DFT results

amorphous carbon-doped silicon oxide (SiCOH) with a methyl/Si molar ratio of two thirds (represented by Si27C18O45H54), reaction Si-CH3 + NH3 → Si-NH2 + CH4 of one molecule with one Si-CH3 bond, single typical site: bond length 1.83 Å, Si under attack with 3 O and 1 C neighbors, departing C with 3 H and 1 Si neighbors and angles to the bond of 108°, 111° and 113° by r²SCAN+rVV10 (remark: not checked against measurements; the glass is a bond-switching model) → pre-reaction complex (PRC) formation energy from the free gas molecule and the empty glass host -0.30 eV
hydrogenated amorphous silicon carbonitride (SiCN:H) with 21% H (modelled as Si46N32C26H28), reaction Si-N + NH3 → Si-NH2 + H-N of one molecule with one Si-N bond, at one 1.86 Å bond picked as typical, with the attacked Si bonded to 2 N and 2 C, and the leaving N to 3 Si at angles of 117° and 128° to the bond by r²SCAN+rVV10 (remark: not checked against measurements; the glass is a bond-switching model; other bonds change too; this glass's gap and easiest reactions may be those of defects; counted from a lower form of the glass) → pre-reaction complex (PRC) formation energy from the free gas molecule and the empty glass host -0.58 eV
hydrogenated amorphous silicon nitride (SiN:H) with 20% H (modelled as Si44N62H26), reaction Si-H + HBr → Si-Br + H2 of one molecule with one Si-H bond, at one 1.48 Å bond picked as typical, with the attacked Si bonded to 1 H and 3 N, and the leaving H to 1 Si by rev-vdW-DF2 on r²SCAN+rVV10 geometries (remark: not checked against measurements; the glass is a bond-switching model) → pre-reaction complex (PRC) formation energy from the free gas molecule and the empty glass host 0.44 eV
amorphous SiOCN with 11 at.% H (Si40O40N18C10H14 model), reaction Si-O + H2 → Si-H + H-O of one molecule with one Si-O bond, one typical site, d(Si–O) = 1.63 Å, ∠Si–O–Si = 126°, attacked Si coordination 2 O + 1 N + 1 C, leaving O coordination 2 Si by PBE0-D3(BJ) on r²SCAN+rVV10 geometries (remark: not checked against measurements; the glass is a bond-switching model) → pre-reaction complex (PRC) formation energy from the free gas molecule and the empty glass host -0.16 eV
glassy Si2N2O, reaction Si-N + H2 → Si-H + H-N of one molecule with one Si-N bond, single representative site, d(Si–N) = 1.73 Å, attacked Si coordination: 1 O + 3 N, leaving N coordination: 3 Si, ∠Si–N–Si = 86° and 119° to the breaking bond by r²SCAN on r²SCAN+rVV10 geometries (remark: not checked against measurements; a learned potential made the glass) → pre-reaction complex (PRC) formation energy from the free gas molecule and the empty glass host 1.02 eV
amorphous SiCN:H dielectric whose H atomic fraction is 39% (represented by Si36N22C28H54), reaction Si-CH3 + HF → Si-F + CH4 of one molecule with one Si-CH3 bond, single typical site: bond length 1.87 Å, Si under attack with 2 N and 2 C neighbors, departing C with 3 H and 1 Si neighbors and angles to the bond of 107°, 111° and 115° by PBE0-D3(BJ) on r²SCAN+rVV10 geometries (remark: not checked against measurements; the glass is a bond-switching model) → pre-reaction complex (PRC) formation energy from the free gas molecule and the empty glass host 0.40 eV
7 at.% F-doped silica glass (SiOF) modeled as Si36F8O68, reaction Si-F + H2 → Si-H + HF of one molecule with one Si-F bond, for a single site chosen for its low-energy product, bond length 1.58 Å, the Si under attack bound to 1 F and 3 O and the departing F to 1 Si by r²SCAN+rVV10 (remark: not checked against measurements; the glass is a bond-switching model) → pre-reaction complex (PRC) formation energy from the free gas molecule and the empty glass host 0.06 eV
glassy Al2SiO5, reaction Si-O + HF → Si-F + H-O of one molecule with one Si-O bond, at a 1.7 Å scissile bond chosen as representative, where the attacked silicon has 4 O ligands and the leaving oxygen binds 2 Si and 1 Al at 92° and 139° to the bond by PBE0-D3(BJ) on r²SCAN+rVV10 geometries (remark: not checked against measurements; a learned potential made the glass; other bonds change too; the search is unsure in glasses with a metal; includes a lasting rearrangement of the glass) → pre-reaction complex (PRC) formation energy from the free gas molecule and the empty glass host -0.15 eV
organosilicate glass (SiCOH) with 25% of its bridges as Si-CH2-Si (Si32C16O48H32 model), reaction Si-C + HCl → Si-Cl + H-C of one molecule with one Si-C bond, single typical site: bond length 1.85 Å, Si under attack with 2 O and 2 C neighbors, departing C with 2 H and 2 Si neighbors and angles to the bond of 110°, 110° and 111° by PBE0-D3(BJ) on r²SCAN+rVV10 geometries (remark: not checked against measurements; the glass is a bond-switching model) → pre-reaction complex (PRC) formation energy from the free gas molecule and the empty glass host -0.51 eV
H12Si108 model of a-Si:H with 10% H, reaction Si-H + H2 → Si-H + H2 of one molecule with one Si-H bond, at one 1.49 Å bond picked for a low transition state, with the attacked Si bonded to 2 H and 2 Si, and the leaving H to 1 Si by rev-vdW-DF2 on r²SCAN+rVV10 geometries (remark: not checked against measurements; a learned potential made the glass; some cells of the glass have a lower form) → pre-reaction complex (PRC) formation energy from the free gas molecule and the empty glass host -0.17 eV
hydrogenated amorphous silicon carbide (SiC:H) with 42% H (modelled as Si40C44H60), reaction Si-C + HF → Si-F + H-C of one molecule with one Si-C bond, at one 1.92 Å bond picked as typical, with the attacked Si bonded to 4 C, and the leaving C to 2 H and 2 Si at angles of 103°, 109° and 120° to the bond by PBE0-D3(BJ) on r²SCAN+rVV10 geometries (remark: not checked against measurements; the glass is a bond-switching model) → pre-reaction complex (PRC) formation energy from the free gas molecule and the empty glass host 0.48 eV
organosilicate glass (SiCOH) with CH3/Si = 1/3 (Si30C10O55H30 model), reaction Si-CH3 + H2O → Si-OH + CH4 of one molecule with one Si-CH3 bond, single typical site: bond length 1.83 Å, Si under attack with 3 O and 1 C neighbors, departing C with 3 H and 1 Si neighbors and angles to the bond of 110°, 111° and 111° by rev-vdW-DF2 on r²SCAN+rVV10 geometries (remark: not checked against measurements; the glass is a bond-switching model) → pre-reaction complex (PRC) formation energy from the free gas molecule and the empty glass host -0.46 eV
borosilicate glass (BSG) with 4 B atoms per 15 Si atoms (Si30B8O72 cell), reaction B-O + H2O → B-OH + H-O of one molecule with one B-O bond, one bond chosen for product stability, 1.37 Å long, coordination 3 O at the attacked B and 2 B at the leaving O, angle at that O 130° by r²SCAN on r²SCAN+rVV10 geometries (remark: not checked against measurements; the glass is a bond-switching model) → pre-reaction complex (PRC) formation energy from the free gas molecule and the empty glass host -0.32 eV
glassy Si3N4, reaction Si-N + HF → Si-F + H-N of one molecule with one Si-N bond, one bond chosen for a low-lying TS, d(Si–N) = 1.66 Å, ∠Si–N–Si = 113° and 121° from this bond, 4 N on the attacked Si, 3 Si on the leaving N by rev-vdW-DF2 on r²SCAN+rVV10 geometries (remark: not checked against measurements; a learned potential made the glass) → pre-reaction complex (PRC) formation energy from the free gas molecule and the empty glass host -0.51 eV
glassy Y2Si2O7, reaction Y-O + H2O → Y-OH + H-O of one molecule with one Y-O bond, reaction at one typical 2.31 Å bond, where the attacked Y has 7 O ligands and the departing O binds 1 Si and 2 Y at 87° and 127° to that bond by r²SCAN on r²SCAN+rVV10 geometries (remark: not checked against measurements; a learned potential made the glass; other bonds change too; the search is unsure in glasses with a metal) → pre-reaction complex (PRC) formation energy from the free gas molecule and the empty glass host 0.03 eV
amorphous SiO2 of low density, reaction Si-O + H2O → Si-OH + H-O of one molecule with one Si-O bond, at one 1.63 Å bond picked as typical, with the attacked Si bonded to 4 O, and the leaving O to 2 Si at an angle of 136° to the bond by r²SCAN+rVV10 (remark: not checked against measurements; the glass is a bond-switching model) → pre-reaction complex (PRC) formation energy from the free gas molecule and the empty glass host -0.15 eV
methylated silica glass (SiCOH) with equal numbers of methyl groups and Si atoms (simulation cell Si22C22O33H66), reaction Si-O + H2 → Si-H + H-O of one molecule with one Si-O bond, at one 1.63 Å bond selected for a low product energy, attacked Si coordinated by 3 O and 1 C, leaving O by 2 Si, Si–O–Si angle 135° by r²SCAN+rVV10 (remark: not checked against measurements; the glass is a bond-switching model) → pre-reaction complex (PRC) formation energy from the free gas molecule and the empty glass host 0.25 eV
glassy HfO2, reaction Hf-O + H2 → Hf-H + H-O of one molecule with one Hf-O bond, single typical site: bond length 2.2 Å, Hf under attack with 8 O neighbors, departing O with 3 Hf neighbors and angles to the bond of 103° and 144° by r²SCAN+rVV10 (remark: not checked against measurements; a learned potential made the glass; the search is unsure in glasses with a metal) → pre-reaction complex (PRC) formation energy from the free gas molecule and the empty glass host 0.36 eV
glassy Ta2O5, reaction Ta-O + H2 → Ta-H + H-O of one molecule with one Ta-O bond, one site chosen for a low-lying TS, d(Ta–O) = 1.92 Å, ∠Ta–O–Ta = 132°, 5 O on the attacked Ta, 2 Ta on the leaving O by rev-vdW-DF2 on r²SCAN+rVV10 geometries (remark: not checked against measurements; a learned potential made the glass; the search is unsure in glasses with a metal) → pre-reaction complex (PRC) formation energy from the free gas molecule and the empty glass host 0.24 eV
amorphous SiBCN with 8% H (modelled as Si28B24N54C8H10), reaction Si-C + H2 → Si-H + H-C of one molecule with one Si-C bond, at one 1.82 Å bond picked for a low transition state, with the attacked Si bonded to 3 N and 1 C, and the leaving C to 1 B and 2 Si at angles of 106° and 133° to the bond by PBE0-D3(BJ) on r²SCAN+rVV10 geometries (remark: not checked against measurements; the glass is a bond-switching model; other bonds change too; this glass's gap and easiest reactions may be those of defects; counted from a lower form of the glass) → pre-reaction complex (PRC) formation energy from the free gas molecule and the empty glass host -0.21 eV
SiO2 (amorphous, Si:OH = 6:1, model formula Si36O75H6), reaction Si-OH + H2O → Si-OH + H2O of one molecule with one Si-OH bond, r(Si–O) = 1.61 Å, θ(Si–O–H) = 120°, one bond selected for low ETS, attacked Si CN = 4 (O), leaving O CN = 1 (H) + 1 (Si) by rev-vdW-DF2 on r²SCAN+rVV10 geometries (remark: not checked against measurements; the glass is a bond-switching model) → pre-reaction complex (PRC) formation energy from the free gas molecule and the empty glass host -0.83 eV
glassy Zn2SiO4, reaction Zn-O + H2O → Zn-OH + H-O of one molecule with one Zn-O bond, reaction at one typical 1.96 Å bond, where the attacked Zn has 4 O ligands and the departing O binds 1 Si and 2 Zn at 113° and 121° to that bond by PBE0-D3(BJ) on r²SCAN+rVV10 geometries (remark: not checked against measurements; a learned potential made the glass; other bonds change too; the search is unsure in glasses with a metal) → pre-reaction complex (PRC) formation energy from the free gas molecule and the empty glass host -0.29 eV
glassy Hf2Si2O5N2, reaction Si-N + H2O → Si-OH + H-N of one molecule with one Si-N bond, single representative site, d(Si–N) = 1.69 Å, attacked Si coordination: 2 O + 2 N, leaving N coordination: 3 Si, ∠Si–N–Si = 120° and 151° to the breaking bond by PBE0-D3(BJ) on r²SCAN+rVV10 geometries (remark: not checked against measurements; a learned potential made the glass; other bonds change too; the search is unsure in glasses with a metal) → pre-reaction complex (PRC) formation energy from the free gas molecule and the empty glass host -1.44 eV
amorphous ZrO2, reaction Zr-O + NH3 → Zr-NH2 + H-O of one molecule with one Zr-O bond, at one 2.18 Å bond picked for a low product, with the attacked Zr bonded to 6 O, and the leaving O to 4 Zr at angles of 100°, 103° and 106° to the bond by rev-vdW-DF2 on r²SCAN+rVV10 geometries (remark: not checked against measurements; a learned potential made the glass; other bonds change too; the search is unsure in glasses with a metal) → pre-reaction complex (PRC) formation energy from the free gas molecule and the empty glass host 0.01 eV
PSG with a 1:8 P:Si atomic ratio (modeled as Si32P4O74), reaction Si-O + H2 → Si-H + H-O of one molecule with one Si-O bond, one site chosen for a low-lying TS, d(Si–O) = 1.63 Å, ∠Si–O–Si = 127°, 4 O on the attacked Si, 2 Si on the leaving O by r²SCAN on r²SCAN+rVV10 geometries (remark: not checked against measurements; the glass is a bond-switching model) → pre-reaction complex (PRC) formation energy from the free gas molecule and the empty glass host -0.02 eV
glassy MgAl2O4, reaction Al-O + H2O → Al-OH + H-O of one molecule with one Al-O bond, single representative site, bond length 1.91 Å, nearest neighbors 6 O for the attacked Al and 3 Al and 1 Mg for the leaving O, whose other bonds lie at 91°, 95° and 166° to the breaking bond by PBE0-D3(BJ) on r²SCAN+rVV10 geometries (remark: not checked against measurements; a learned potential made the glass; other bonds change too; the search is unsure in glasses with a metal) → pre-reaction complex (PRC) formation energy from the free gas molecule and the empty glass host -0.63 eV
glassy HfAl2O5, reaction Hf-O + H2O → Hf-OH + H-O of one molecule with one Hf-O bond, reaction at one typical 2 Å bond, where the attacked Hf has 7 O ligands and the departing O binds 1 Al and 2 Hf at 103° and 121° to that bond by PBE0-D3(BJ) on r²SCAN+rVV10 geometries (remark: not checked against measurements; a learned potential made the glass; the search is unsure in glasses with a metal) → pre-reaction complex (PRC) formation energy from the free gas molecule and the empty glass host 0.16 eV
Si28B6P4O75 model of BPSG with three B and two P for every 14 Si, reaction B-O + HCl → B-Cl + H-O of one molecule with one B-O bond, one representative 1.35 Å B–O bond in a 142° B–O–Si linkage, with 3 O ligands on the attacked B and 1 B and 1 Si on the leaving O by r²SCAN+rVV10 (remark: not checked against measurements; the glass is a bond-switching model) → pre-reaction complex (PRC) formation energy from the free gas molecule and the empty glass host -0.19 eV
glassy ZrSiO4, reaction Si-O + H2O → Si-OH + H-O of one molecule with one Si-O bond, at one 1.67 Å bond between the attacked Si (bonded to 4 O) and the leaving O (bonded to 1 Si and 2 Zr, at 98° and 105° to the bond), selected for its low transition state by rev-vdW-DF2 on r²SCAN+rVV10 geometries (remark: not checked against measurements; a learned potential made the glass; other bonds change too; the search is unsure in glasses with a metal) → pre-reaction complex (PRC) formation energy from the free gas molecule and the empty glass host -0.72 eV
glassy MgSiO3, reaction Mg-O + H2O → Mg-OH + H-O of one molecule with one Mg-O bond, reaction at one typical 1.99 Å bond, where the attacked Mg has 5 O ligands and the departing O binds 1 Si and 2 Mg at 121° and 145° to that bond by PBE0-D3(BJ) on r²SCAN+rVV10 geometries (remark: not checked against measurements; a learned potential made the glass; other bonds change too; the search is unsure in glasses with a metal) → pre-reaction complex (PRC) formation energy from the free gas molecule and the empty glass host -0.33 eV
amorphous SiOₓ with x = 1.5 (modelled as Si44O66), reaction Si-O + H2O → Si-OH + H-O of one molecule with one Si-O bond, at one 1.64 Å bond picked for a low transition state, with the attacked Si bonded to 3 O and 1 Si, and the leaving O to 2 Si at an angle of 141° to the bond by PBE0-D3(BJ) on r²SCAN+rVV10 geometries (remark: not checked against measurements; the glass is a bond-switching model) → pre-reaction complex (PRC) formation energy from the free gas molecule and the empty glass host -0.36 eV
amorphous TiO2, reaction Ti-O + H2O → Ti-OH + H-O of one molecule with one Ti-O bond, at one 1.82 Å bond picked for a low product, with the attacked Ti bonded to 5 O, and the leaving O to 2 Ti at an angle of 146° to the bond by r²SCAN+rVV10 (remark: not checked against measurements; a learned potential made the glass; other bonds change too; the search is unsure in glasses with a metal) → pre-reaction complex (PRC) formation energy from the free gas molecule and the empty glass host 0.23 eV